Q: What does r2SCAN give for the (010) surface of Sr2Br3F13 [P-1]?
A: The specific surface energy is 0.09 J m-2.

Task: estimate the PBEsol result for the (0001) surface of V2Be3Zn [P63/mmc].
Answer: specific surface energy 2.78 J m-2

Task: estimate the r2SCAN result for terbium niobate(100) surface [I4_1/amd, tetragonal].
Answer: specific surface energy 0.65 J m-2

Task: estimate the r2SCAN+rVV10 result for the (311) surface of InTe [Fm-3m].
Answer: specific surface energy 0.44 J m-2

Q: What does r2SCAN give for the (311) surface of Ba2CdNbO6 [Fm-3m]?
A: The specific surface energy is 0.80 J m-2.

Task: estimate the PBEsol result for Ra8Hg4Sn3Bi(111) surface [Pm-3m, cubic] (another cut).
Answer: specific surface energy 0.43 J m-2

Task: estimate the r2SCAN+rVV10 result for Pb2Bi2Te2Se2S(0001) surface [P-3m1, trigonal].
Answer: specific surface energy 0.15 J m-2

Task: estimate the r2SCAN+rVV10 result for ordered MgSe0.75S0.25(01-18) surface [R-3m, rhombohedral].
Answer: specific surface energy 0.53 J m-2

Q: What does r2SCAN+rVV10 give for YAlS3(110) surface [Pnma, orthorhombic]?
A: The specific surface energy is 0.94 J m-2.

Q: What does PBEsol give for the (201) surface of BiSF [P4/nmm]?
A: The specific surface energy is 0.45 J m-2.

Q: What does r2SCAN+rVV10 give for WTeSe(0001) surface [P-3m1, trigonal]?
A: The specific surface energy is 0.19 J m-2.

Q: What does r2SCAN give for Pd3Si2(10-1) surface [P2_1/m, monoclinic]?
A: The specific surface energy is 1.29 J m-2.

Q: What does r2SCAN give for DyNiSb2(001) surface [P4/nmm, tetragonal] (no spin)?
A: The specific surface energy is 0.77 J m-2.

Task: estimate the r2SCAN result for Al2GeS(110) surface [I-42d, tetragonal].
Answer: specific surface energy 0.77 J m-2

Q: What does r2SCAN give for InPb4Bi(001) surface [Amm2, orthorhombic]?
A: The specific surface energy is 0.30 J m-2.

Q: What does r2SCAN give for Cu5HgSn2Te4Se4(001) surface [P-42m, tetragonal]?
A: The specific surface energy is 0.34 J m-2.

Task: estimate the r2SCAN+U result for the (100) surface of BaLu2MnO5 [Pnma].
Answer: specific surface energy 1.14 J m-2

Task: estimate the r2SCAN result for MoB2O6(021) surface [C2, monoclinic] (remark: perhaps lowered by a distortion).
Answer: specific surface energy 0.33 J m-2

Task: estimate the r2SCAN+rVV10 result for CoIrSe3(102) surface [P2_1/c, monoclinic] (no spin).
Answer: specific surface energy 1.24 J m-2

Q: What does r2SCAN+rVV10 give for wurtzite beryllium sulfide(10-10) surface [P6_3mc, hexagonal]?
A: The specific surface energy is 0.79 J m-2.

Q: What does r2SCAN give for YThB5(100) surface [P2_1/c, monoclinic]?
A: The specific surface energy is 1.95 J m-2.

Q: What does r2SCAN give for beta-yttrium fluorosulfide(20-21) surface (remark: perhaps lowered by a distortion)?
A: The specific surface energy is 0.81 J m-2.

Q: What does r2SCAN give for Y2BiO(111) surface [P4/nmm, tetragonal]?
A: The specific surface energy is 0.86 J m-2.

Q: What does r2SCAN+rVV10 give for the (11-23) surface of Al5Sb4P [R3m] (remark: may be polar)?
A: The specific surface energy is 0.87 J m-2.